Simulation summary

low-density a-InGaZnO4 model with ρ = 5.24 g·cm⁻³, Ga atom (bonded to 4 O at 1.81 to 1.91 Å), pristine, quenched model 5 by HSE06 on r2SCAN geometries (remark: such values missed their lab check; a learned potential made the glass) -> ⁷¹Ga quadrupolar coupling constant C_Q 18.9 MHz